1. KVTeO6 (Pnma): r²SCAN+rVV10 crystal density 4.22 g cm⁻³, formation energy with respect to competing phases -23 meV/atom, cohesive energy 4.74 eV/atom
2. Pb3IF5 (P4/nmm): r²SCAN+rVV10 crystal density 7.72 g cm⁻³, formation energy with respect to competing phases 15 meV/atom, cohesive energy 3.97 eV/atom
3. grattarolaite (Fe3O3(PO4)) (R3m): r²SCAN+U crystal density 4.03 g cm⁻³, formation energy with respect to competing phases 6 meV/atom [expt.: density = 4.06 g/cm³ (single crystal, 298 K, X-ray diffraction)]
4. Li2CaAl (Fm-3m): DFT (PBE) crystal density 1.60 g cm⁻³, formation energy with respect to competing phases 21 meV/atom, cohesive energy 2.26 eV/atom, electronic density of states at the Fermi level N(E_F) 0.77 per eV per atom
5. rock-salt NaCl: DFT (r2SCAN) crystal density 2.19 g cm⁻³, formation energy with respect to competing phases -503 meV/atom [expt.: density = 2.2 g/cm³ (rocksalt, 298 K)]
6. SbBr3 (P63/mcm): r²SCAN+rVV10 crystal density 4.34 g cm⁻³, formation energy with respect to competing phases 68 meV/atom, cohesive energy 2.40 eV/atom [expt.: SbBr3 (phase not stated): density = 4.35 g/cm³ (298 K), cohesive energy = 2.25 eV per atom (heats of formation)]
7. LiAuF4 (lithium gold fluoride) (C2/m): DFT (r2SCAN) crystal density 5.98 g cm⁻³, formation energy with respect to competing phases 24 meV/atom, cohesive energy 3.31 eV/atom
8. SrPtP (strontium platinum phosphide) (P63/mmc): r²SCAN+rVV10 crystal density 8.00 g cm⁻³, formation energy with respect to competing phases 19 meV/atom, cohesive energy 5.10 eV/atom, electronic density of states at the Fermi level N(E_F) 0.49 per eV per atom
9. Sr2HgAs2 (strontium mercury arsenide) (Pmmn): r²SCAN+rVV10 crystal density 6.16 g cm⁻³, formation energy with respect to competing phases 14 meV/atom, cohesive energy 3.21 eV/atom
10. K2ZnO2 (I4/mmm): DFT (r2SCAN) crystal density 2.92 g cm⁻³, formation energy with respect to competing phases 33 meV/atom, cohesive energy 3.22 eV/atom [expt.: K2ZnO2 (Ibam): density = 3.45 g/cm³ (single crystal, X-ray density)]
11. TlPbBi intermetallic (P63mc): r²SCAN+rVV10 crystal density 11.30 g cm⁻³, cohesive energy 2.58 eV/atom, electronic density of states at the Fermi level N(E_F) 0.534 per eV per atom
12. CaPb2Br6 (calcium lead bromide) (P-62m): r²SCAN+rVV10 crystal density 6.17 g cm⁻³, formation energy with respect to competing phases 31 meV/atom, cohesive energy 3.36 eV/atom
13. Cd(N3)2 (R-3m): DFT (r2SCAN) crystal density 3.32 g cm⁻³, formation energy with respect to competing phases 601 meV/atom, cohesive energy 3.67 eV/atom [expt.: Cd(N3)2 (phase not stated): density = 3.24 g/cm³ (orthorhombic)]
14. InSbS2 (P1): DFT (r2SCAN) crystal density 4.65 g cm⁻³, cohesive energy 3.03 eV/atom
15. MgZnNF (R-3m): DFT (r2SCAN) crystal density 4.70 g cm⁻³, formation energy with respect to competing phases 87 meV/atom, cohesive energy 3.78 eV/atom
16. K2BrCl5 (P-1): r²SCAN+rVV10 crystal density 2.48 g cm⁻³, cohesive energy 2.48 eV/atom
17. Lu2(CN2)Br4 (C2/m): r²SCAN+D4 crystal density 5.13 g cm⁻³, formation energy with respect to competing phases 59 meV/atom
18. Pb2O(IO3)2 (Pc): r²SCAN+rVV10 crystal density 6.84 g cm⁻³, cohesive energy 3.37 eV/atom
19. Lu2IrSiTe (P63/mmc): DFT (r2SCAN) crystal density 10.17 g cm⁻³, formation energy with respect to competing phases 34 meV/atom, cohesive energy 5.78 eV/atom, electronic density of states at the Fermi level N(E_F) 0.53 per eV per atom
20. MoSiAs2 (I-42d): DFT (r2SCAN) crystal density 5.12 g cm⁻³, formation energy with respect to competing phases 581 meV/atom, electronic density of states at the Fermi level N(E_F) 0.34 per eV per atom
21. ZnSn(BO3)2 (R-3): DFT (r2SCAN) crystal density 5.20 g cm⁻³, formation energy with respect to competing phases 9 meV/atom, cohesive energy 5.61 eV/atom
22. FeGe (C2/m): DFT (r2SCAN) crystal density 7.52 g cm⁻³, formation energy with respect to competing phases 79 meV/atom, cohesive energy 4.24 eV/atom, electronic density of states at the Fermi level N(E_F) 0.45 per eV per atom
23. Rh2AlGe2 (rhodium aluminum germanide) (P-3m1): DFT (r2SCAN) crystal density 8.07 g cm⁻³, formation energy with respect to competing phases 137 meV/atom, cohesive energy 4.99 eV/atom, electronic density of states at the Fermi level N(E_F) 0.20 per eV per atom
24. Na2Li3AuO4 (sodium lithium gold oxide) (C2/m): r²SCAN+rVV10 crystal density 4.68 g cm⁻³, formation energy with respect to competing phases 25 meV/atom, cohesive energy 3.74 eV/atom